DFT results

Within r²SCAN ΔSCF on r²SCAN+rVV10 geometries, a Cr atom (bonded to 6 C) of intact adsorbed Cr(CO)6 on hydroxylated monoclinic HfO2(-111) surface (2.3 terminal OH/nm², 2.3 bridging OH/nm²) (coverage 0.76 × 10¹⁴ cm⁻²) (remark: not checked against measurements; a bond of the surface opens; less sure for a transition metal in a compound) is found to have a Cr 2p3/2 binding energy shift relative to Cr bonded to 6 C in gas-phase Cr(CO)6 of -1.73 eV, an initial-state contribution to the chromium 2p3/2 chemical shift from chromium with 6 bonded carbon neighbours in Cr(CO)6 vapour of -0.59 eV and a final-state relaxation contribution to the Cr 2p3/2 chemical shift from chromium bonded to 6 carbon atoms in the free Cr(CO)6 molecule of -1.14 eV.